Compound, Symmetry, System, Method, Result, observed
monoclinic PtSrAs2O8, "C2/m, monoclinic", -, DFT-PBEsol, min. optical phonon freq. at Γ (imag. as negative) 18.37 cm-1; average ε_∞ 4.168; long-wavelength index of refraction (isotropic average) 2.042, -
rhombohedral InCa2CsCl6, "R3, rhombohedral", -, DFT-r2SCAN, min. optical phonon freq. at Γ (imag. as negative) 27.06 cm-1; average ε_∞ 2.921; long-wavelength index of refraction (isotropic average) 1.709; refractive index difference n_e − n_o -0.015, -
rhombohedral CdMgO2, "R3m, rhombohedral", at 4 GPa, DFT (LDA), min. optical phonon freq. at Γ (imag. as negative) 74.69 cm-1, -
trigonal AlMo2, "P-3m1, trigonal", -, DFT-PBEsol, min. optical phonon freq. at Γ (imag. as negative) 189.5 cm-1; phonon contribution to the basal-plane electrical resistivity at 300 K 12.45 μΩ·cm; ρ_ph(300 K) along c 19.10 μΩ·cm; dimensionless electron–phonon coupling λ_el-ph 0.458; electronic MFP λ_e (T = 300 K) 7.271 nm, -
monoclinic BaC2, "C2/m, monoclinic", -, DFT-PBEsol, min. optical phonon freq. at Γ (imag. as negative) 37.20 cm-1; average ε_∞ 3.739; long-wavelength index of refraction (isotropic average) 1.934, -
tetragonal W2C, "I4/mcm, tetragonal", -, DFT-HSE06, min. optical phonon freq. at Γ (imag. as negative) 106.8 cm-1, -
orthorhombic ZrBi2O5, "Cmc21, orthorhombic", on the lattice of Bi2TiO5, DFT-PBEsol, min. optical phonon freq. at Γ (imag. as negative) 70.61 cm-1, -
trigonal Sn2CaSe3, "P-3m1, trigonal", -, DFT-r2SCAN, min. optical phonon freq. at Γ (imag. as negative) 29.49 cm-1, -
LuSbO4, I41/a, -, DFT-HSE06, min. optical phonon freq. at Γ (imag. as negative) 82.37 cm-1, -
Pd6Te3Se, R3, -, MACE-MPA-0 (machine-learned potential), min. optical phonon freq. at Γ (imag. as negative) 58.66 cm-1, -
cubic Cr2W, "Fd-3m, cubic", -, SevenNet-l3i5 (machine-learned potential), min. optical phonon freq. at Γ (imag. as negative) 70.62 cm-1, -
monoclinic ThAg2Rb2O4, "C2/m, monoclinic", -, r²SCAN+D4, min. optical phonon freq. at Γ (imag. as negative) 51.36 cm-1; average ε_∞ 4.056; long-wavelength index of refraction (isotropic average) 2.014, -
rhombohedral FeBiO3, "R3c, rhombohedral", +2% biaxial strain in the (10-10) plane, DFT-r2SCAN, min. optical phonon freq. at Γ (imag. as negative) 70.64 cm-1, -
tetragonal RhLaAs, "I41md, tetragonal", "-2.25% biaxial strain in the (001) plane, other dimensions held", DFT-HSE06, min. optical phonon freq. at Γ (imag. as negative) 74.06 cm-1, -
cubic ZnMg3Te4, "P-43m, cubic", +1.5% biaxial strain in the (111) plane, DFT-r2SCAN, min. optical phonon freq. at Γ (imag. as negative) 59.67 cm-1; average ε_∞ 5.572; long-wavelength index of refraction (isotropic average) 2.361; refractive index difference n_e − n_o -0.012, -
cubic Co3Si, "Pm-3m, cubic", -, DFT-PBEsol, min. optical phonon freq. at Γ (imag. as negative) 196.0 cm-1, -
lime (CaO), -, +3.6% shear strain between [110] and [001], DFT-r2SCAN, min. optical phonon freq. at Γ (imag. as negative) 281.0 cm-1; average ε_∞ 3.526; long-wavelength index of refraction (isotropic average) 1.878, "unstrained CaO (Fm-3m): refractive index = 1.838 (free lime in clinker); unstrained CaO (rocksalt, Fm-3m): electronic permittivity = 3.33"
monoclinic Be2PbSnSeTe3, "Pm, monoclinic", -, DFT-PBEsol, min. optical phonon freq. at Γ (imag. as negative) 31.26 cm-1, -
trigonal Ga5InP6, "P31m, trigonal", -, GFN1-xTB (tight binding), min. optical phonon freq. at Γ (imag. as negative) 66.02 cm-1, -
orthorhombic FeB, "Cmcm, orthorhombic", +2.25% shear strain between [100] and [001], DFT-r2SCAN, min. optical phonon freq. at Γ (imag. as negative) 240.5 cm-1, -
trigonal TiSi2S6, "P-31m, trigonal", -, DFT-HSE06, min. optical phonon freq. at Γ (imag. as negative) 136.6 cm-1, -
orthorhombic PdKCsCl4, "Pmmm, orthorhombic", -, DFT (LDA), min. optical phonon freq. at Γ (imag. as negative) 68.66 cm-1, -
hexagonal InKO2, "P63/mmc, hexagonal", -, r²SCAN+D3(BJ)-ATM, min. optical phonon freq. at Γ (imag. as negative) 55.44 cm-1; average ε_∞ 3.597; long-wavelength index of refraction (isotropic average) 1.897; refractive index difference n_e − n_o -0.161, -
LuWN3, P21/m, -, DFT-PBEsol, min. optical phonon freq. at Γ (imag. as negative) 81.54 cm-1, -